DFT results

Calculations on the BiO4N (0 1 0) surface (No. 54) with r2SCAN+rVV10 yield a semilocal ionisation energy of 8.67 eV and a semilocal electron affinity of 5.60 eV.

With r2SCAN+rVV10, we obtain for InLu3Se5 (No. 11) a density of 7.10 g/cm³, an energy above competing phases of 44 meV/atom and a cohesive energy of 5.10 eV/atom.

With rev-vdW-DF2, we obtain for Ti2CaO4Cl2 (No. 139) a net magnetic moment of 0.00 μB/atom.

With r2SCAN Berry phase and orbital centroids, we obtain for hBN with C on B(0,0) B(1,-1) B(1,1) N(-1,-1) N(0,0) N(1,0) a Stark dipole of 19.4 D.

With r2SCAN meta-GGA, we obtain for Al2NiGd (No. 63) a largest atomic moment of 7.10 μB, a magnetisation of 1.19 T, a size of the spin polarisation at Fermi level of 40 % and a lead of parallel spins over the best other order of 5 meV per magnetic atom.

With r2SCAN+rVV10, we obtain for the IrBaLi (1 0 1) surface (No. 129) a work function of 2.69 eV.

Calculations on IrCa (No. 221) with GGA-PBE yield a volume of 19.8 Å³/atom.

With r2SCAN meta-GGA, we obtain for the InPtLi4 (10-10) surface (No. 191) a surface energy of 0.70 J/m2.

Calculations on Al2O3: α-Al2O3 with 1 C, 1 N and 1 O added, and 2 Al removed, in charge state −1, structure 1cff74 with PBEsol yield an energy from the start of -0.01 eV.

With r2SCAN+rVV10, we obtain for AlLiTe2 (No. 62) a volume of 30.3 Å³/atom.

Calculations on the (001) surface of CsPd2Si2 (I4/mmm) with r2SCAN+rVV10 yield a surface energy of 0.44 J/m2.

Calculations on the TiMg4Pb3O12 (-1 3 1) surface (No. 1) with r2SCAN+rVV10 yield a semilocal electron affinity of 5.65 eV and a semilocal ionisation energy of 7.50 eV.

With r2SCAN+rVV10, we obtain for the (100) surface of CdGa2S4 (P-42m) a semilocal ionisation energy of 7.50 eV and a semilocal electron affinity of 5.16 eV.

Calculations on ⅓ As + ⅓ OH + ⅓ Sb on Si(111) at +1.4% strain with HSE06 hybrid DFT yield an ionisation potential of 5.14 eV and an electron affinity of 4.11 eV.

With r2SCAN meta-GGA, we obtain for C: diamond with 4 H added, in charge state −1, structure cc029a an energy from the start of -6.67 eV.

With r2SCAN meta-GGA, we obtain for Ir2W (No. 12) a volume of 14.6 Å³/atom.

With r2SCAN meta-GGA, we obtain for Ca2MgGe2O7 (P-421m) a computed least direct gap of 4.44 eV.

With r2SCAN meta-GGA, we obtain for TaTlF6 (No. 148) a hole self-trapping energy of 1.37 eV and a depth of the self-trapped hole's level of 3.26 eV.

With HSE06 hybrid DFT, we obtain for RbBa3(N3)Te3 (P2/m) a computed least direct gap of 2.39 eV.

With an estimate of Eu²⁺'s light (r2SCAN+U ΔSCF and a learned potential's force constants, scaled to measurement), we obtain for Sr5Br8Cl2 (No. 85) an estimated energy of Eu²⁺'s 5d-4f emission of 2.93 eV.

Calculations on Ir2AcP (No. 180) with r2SCAN meta-GGA yield a formation energy of -1.02 eV/atom.

Calculations on Bi2YO4Cl (No. 123) with HSE06 hybrid DFT yield a computed least direct gap of 2.74 eV.

With HSE06 hybrid DFT, we obtain for SnTi2PbO6 (No. 12) a computed least direct gap of 2.68 eV.

With r2SCAN+rVV10, we obtain for the ZrGeTe (0 0 1) surface (No. 129) a surface energy of 0.24 J/m2.